Computed values

Q: What does rev-vdW-DF2 give for the reaction NiCp(NO)* → Ni(NO)* + (Cp)* on Ni-terminated δ-Ni2Si(100) (axes b < a < c) precovered with 22.9 Ni per nm² (surface cell area 1.05 nm²) (remark: the saddle has no imaginary mode on a rigid slab)?
A: The Ni-C distance in the transition state (breaking bond) is 2.28 Å, the net Bader charge on the adsorbate in the transition state is -0.62 e and the zero-point correction to the forward barrier is -0.03 eV.

Task: estimate the rev-vdW-DF2 result for the reaction Ni(EtCp)2* → Ni(EtCp)* + (EtCp)* on Ni/Si-terminated NiSi(111) precovered with 5.2 Cl per nm² (surface cell area 1.54 nm²) (remark: the layer rearranges into a higher form than its reference, and a lower one may exist; the search may have missed a lower arrangement of the layer; a lower path may have been missed; DFT didn't follow the whole path; the saddle is mainly another motion than the bond's breaking).
Answer: Ni-C distance in the transition state (breaking bond) 2.31 Å, magnitude of the transition state's imaginary frequency (rigid slab) 44 cm-1, net Bader charge on the adsorbate in the transition state -1.27 e and zero-point correction to the forward barrier -0.06 eV

Q: What does rev-vdW-DF2 give for the reaction Ni(CO)4* → Ni(CO)3* + CO* on Si-terminated NiSi2(111) precovered with 15.6 Si per nm² (1.15 nm² cell)?
A: The Ni-C distance in the transition state (breaking bond) is 2.02 Å, the magnitude of the transition state's imaginary frequency (rigid slab) is 14 cm-1, the net Bader charge on the adsorbate in the transition state is -0.48 e and the zero-point correction to the forward barrier is -0.03 eV.

Q: What does rev-vdW-DF2 give for the reaction Ni(CH2CHCH2)(Cp)* → Ni(CH2CHCH2)* + (Cp)* on Al-terminated Ni2Al3(10-11) (remark: DFT didn't follow the whole path)?
A: The Ni-C distance in the transition state (breaking bond) is 2.20 Å, the magnitude of the transition state's imaginary frequency (rigid slab) is 72 cm-1, the net Bader charge on the adsorbate in the transition state is -1.60 e and the zero-point correction to the forward barrier is -0.09 eV.